alpha-quartz SiO2 in P3221, F on O's site next to a vacancy of O, charge 0, spin 1/2, about C1 symmetry, nucleus: O with 2 Si at 1.61 Å, 3.47 Å from the atom with the most spin / DD-PBE0 on HSE06 geometries / isotropic hyperfine interaction with the oxygen-17 nucleus -11.4 MHz / ¹⁷O axial hyperfine parameter b with A∥ = a + 2b -2.93 MHz / eQV_zz/h at the ¹⁷O nucleus -5.65 MHz / spin-up minus spin-down electron count in the atom's Voronoi cell 0.036 electrons
baddeleyite-type hafnium oxide, Ti$_{\mathrm{i}}$ defect, charge -1, spin 1/2, about C1 symmetry, nucleus: O with 4 Hf at 2.12 to 2.24 Å, 4.53 Å from the atom with the most spin / DD-PBE0 on HSE06 geometries / isotropic hyperfine interaction with the oxygen-17 nucleus -4.99 MHz / ¹⁷O axial hyperfine parameter b with A∥ = a + 2b -1.55 MHz / spin-up minus spin-down electron count in the atom's Voronoi cell 0.012 electrons
wurtzite zinc oxide in P6$_{3}$mc, Co$_{\mathrm{Zn}}$ defect, charge 0, spin 3/2, about C3v symmetry, nucleus: O with 3 Zn at 1.97 Å and 1 Co at 1.99 Å, 1.99 Å from the atom with the most spin, mean of 4 alike / r2SCAN on HSE06 geometries (remark: in a test radical the isotropic part was over 25% off the all-electron value) / isotropic hyperfine interaction with the oxygen-17 nucleus -14.5 MHz / ¹⁷O axial hyperfine parameter b with A∥ = a + 2b -2.62 MHz
sapphire (alumina), (Ge$_{\mathrm{Al}}$ + v$_{\mathrm{Al}}$) complex, charge -1, spin 1/2, about C1 symmetry, nucleus: O with 3 Al at 1.77 to 1.84 Å, 2.7 Å from the atom with the most spin / PBEsol on HSE06 geometries / isotropic hyperfine interaction with the oxygen-17 nucleus -3.53 MHz / ¹⁷O axial hyperfine parameter b with A∥ = a + 2b -7.66 MHz / eQV_zz/h at the ¹⁷O nucleus 3.36 MHz / spin-up minus spin-down electron count in the atom's Voronoi cell 0.057 electrons
c-indium oxide, (v$_{\mathrm{In}}$ + H$_{\mathrm{i}}$) complex, charge -1, spin 1/2, on the In site with 6 O at a mean 2.19 Å, about C1 symmetry, nucleus: O with 1 H at 2.05 Å and 3 In at 2.14 to 2.15 Å, 2.98 Å from the atom with the most spin / HSE06 hybrid DFT (remark: this charge is never the stable one) / isotropic hyperfine interaction with the oxygen-17 nucleus -4.49 MHz / ¹⁷O axial hyperfine parameter b with A∥ = a + 2b -4.55 MHz / eQV_zz/h at the ¹⁷O nucleus 2.72 MHz / asymmetry parameter η 0.16 / spin-up minus spin-down electron count in the atom's Voronoi cell 0.024 electrons / spin-up minus spin-down s occupation in the atom's PAW sphere 0.001 electrons
monoclinic HZO (HfZrO$_{4}$) in Pc, O$_{\mathrm{i}}$ defect, polar orthorhombic phase, Hf and Zr in alternate (001) planes, charge -1, spin 1/2, about C1 symmetry, nucleus: O with 2 Hf at 2.02 to 2.10 Å and 1 Zr at 2.24 Å, 3.92 Å from the atom with the most spin / DD-PBE0 on HSE06 geometries (remark: this charge is never the stable one) / isotropic hyperfine interaction with the oxygen-17 nucleus -2.07 MHz / ¹⁷O axial hyperfine parameter b with A∥ = a + 2b -3.30 MHz / eQV_zz/h at the ¹⁷O nucleus 1.98 MHz / spin-up minus spin-down electron count in the atom's Voronoi cell 0.017 electrons
monoclinic IGZO (InGaZnO$_{4}$) in P2/m, v$_{\mathrm{Ga}}$ defect, Ga and Zn ordered in rows, charge 0, spin 1/2, about C1 symmetry, nucleus: O with 1 O at 1.32 Å and 2 Zn at 2.11 to 2.15 Å, 1.32 Å from the atom with the most spin / r2SCAN on HSE06 geometries (remark: the state is in doubt; in a test radical the isotropic part was over 25% off the all-electron value) / isotropic hyperfine interaction with the oxygen-17 nucleus -63.3 MHz / ¹⁷O axial hyperfine parameter b with A∥ = a + 2b -69.5 MHz